[r2SCAN meta-GGA] (100)-oriented Ni2RhIr surface (I-4m2), 3.6 Å thick film: DOS within ~0.2 eV of E_F = 1.851 states/eV per atom
[HSE06 hybrid DFT] (101)-oriented BiSr2F2 surface (I4/mmm), 3.9 Å thick film: DOS within ~0.2 eV of E_F = 0.350 states/eV per atom
[HISS] (100)-oriented Sn6Fe4Mg surface (I-42m), 9.8 Å thick film: DOS within ~0.2 eV of E_F = 0.282 states/eV per atom, largest atomic spin magnetic moment = 3.062 Bohr magnetons
[rMS-RPBEl] Mo2WTa (Immm): DOS within ~0.2 eV of E_F = 0.407 states/eV per atom, average Fermi velocity = 7.723 10⁵ m/s
[r2SCAN+SOC] (110)-oriented Pd2Cr3 surface (I4/mmm), 5.9 Å thick film (remark: doubtful): DOS within ~0.2 eV of E_F = 0.971 states/eV per atom, largest atomic spin magnetic moment = 3.946 Bohr magnetons, maximum on-site orbital magnetic moment (absolute value) = 0.027 Bohr magnetons
[WC] MgZrRhZn (F-43m): DOS within ~0.2 eV of E_F = 0.712 states/eV per atom, average Fermi velocity = 4.130 10⁵ m/s
[rVV10] ZrSeTe (P63mc), two-dimensional structure, 1-layer slab: DOS within ~0.2 eV of E_F = 0.274 states/eV per atom
[HSE06 hybrid DFT] BaRh2GeP, (100) film, about 8 Å thick, with Ir for the outermost Rh: DOS within ~0.2 eV of E_F = 0.435 states/eV per atom
[HSE06 hybrid DFT] (110)-oriented InRu4Sc5 surface (P4/mmm), 4.5 Å thick film (remark: doubtful): DOS within ~0.2 eV of E_F = 0.544 states/eV per atom
[r2SCAN+rVV10] Al4NiPtRu2 (R-3m): DOS within ~0.2 eV of E_F = 0.364 states/eV per atom
[OFR2] Hf2NbAg (P4/mmm): DOS within ~0.2 eV of E_F = 1.000 states/eV per atom, average Fermi velocity = 3.626 10⁵ m/s
[vdW-DF-C09] CoPt4Cu5 (P-1): DOS within ~0.2 eV of E_F = 0.897 states/eV per atom, spin polarization around the Fermi energy = -47.65 %, largest atomic spin magnetic moment = 1.900 Bohr magnetons
[DFT-LDA] (10-10)-oriented Al2PtSr surface (R-3m), 9.9 Å thick film: DOS within ~0.2 eV of E_F = 0.577 states/eV per atom
[r2SCAN meta-GGA] (110)-oriented PdPtCa2 surface (Fm-3m), 4.9 Å thick film: DOS within ~0.2 eV of E_F = 0.367 states/eV per atom
[r2SCAN meta-GGA] (10-10)-oriented Fe3CrSb4 surface (P-3m1), 6.8 Å thick film: DOS within ~0.2 eV of E_F = 0.680 states/eV per atom, spin polarization around the Fermi energy = -10.02 %, largest atomic spin magnetic moment = 3.449 Bohr magnetons
[HSE12] BaRh2In, (10-10) film, about 12 Å thick (on the ordered crystal's own axes): DOS within ~0.2 eV of E_F = 0.173 states/eV per atom
[HSE06 hybrid DFT] kotulskite (PdTe) (P63/mmc), (10-10) slab, 10.8 Å thick film: DOS within ~0.2 eV of E_F = 0.363 states/eV per atom
[DFT (PBEsol)] Sc5GeS5, (100)-oriented slab, thickness t ≈ 11 Å (ordered-cell indices), Y substitution at the outermost Sc sites: DOS within ~0.2 eV of E_F = 0.275 states/eV per atom
[DFT-LDA] (001)-oriented Ga6Co5 surface (Immm), 12.0 Å thick film: DOS within ~0.2 eV of E_F = 0.548 states/eV per atom
[DFT (PBEsol)] Heusler TiPd2Sn (Fm-3m), (110) surface, 4.5 Å film: DOS within ~0.2 eV of E_F = 1.166 states/eV per atom
[HISS] (10-10)-oriented AlZnNi4Zr2 surface (P-3m1), 10.5 Å thick film: DOS within ~0.2 eV of E_F = 0.422 states/eV per atom
[r2SCAN meta-GGA] (001)-oriented NbK2Cl2Br4 surface (C2/m), 11.8 Å thick film: DOS within ~0.2 eV of E_F = 1.112 states/eV per atom
[vdW-DF2] Hf2Si (P-62m), (10-10) surface, 18.8 Å film: DOS within ~0.2 eV of E_F = 0.691 states/eV per atom
[r2SCAN meta-GGA] (0001)-oriented InNi3 surface (P63/mmc), 4.2 Å thick film: DOS within ~0.2 eV of E_F = 0.822 states/eV per atom, spin polarization around the Fermi energy = -53.47 %, largest atomic spin magnetic moment = 0.561 Bohr magnetons
[DFT (PBEsol)] BaMgAg (Pnma), (001) surface, 4.5 Å film: DOS within ~0.2 eV of E_F = 0.866 states/eV per atom
[PBEsol+SOC] VAgK2Cl6 (P-3m1): DOS within ~0.2 eV of E_F = 0.733 states/eV per atom, largest atomic spin magnetic moment = 1.874 Bohr magnetons, maximum on-site orbital magnetic moment (absolute value) = 0.103 Bohr magnetons
[BEEF-vdW] (10-11)-oriented Co8V5 surface (R-3m), 11.8 Å thick film (remark: doubtful): DOS within ~0.2 eV of E_F = 1.208 states/eV per atom, spin polarization around the Fermi energy = -19.54 %, largest atomic spin magnetic moment = 1.225 Bohr magnetons
[HSE06 hybrid DFT] Al4CoRu3 (I4/mmm): DOS within ~0.2 eV of E_F = 0.394 states/eV per atom
[HSEsol] Sc2Ba2Sb2P (I4/mmm): DOS within ~0.2 eV of E_F = 0.746 states/eV per atom
[rev-vdW-DF2] (110)-oriented V2Sc surface (I4/mmm), 9.0 Å thick film: DOS within ~0.2 eV of E_F = 1.300 states/eV per atom
[HSE06 hybrid DFT] (100)-oriented Ni2CoTa surface (I-4m2), 5.4 Å thick film: DOS within ~0.2 eV of E_F = 0.628 states/eV per atom
[HSE06 hybrid DFT] (100)-oriented InRh3 surface (I4/mmm), 3.9 Å thick film: DOS within ~0.2 eV of E_F = 0.848 states/eV per atom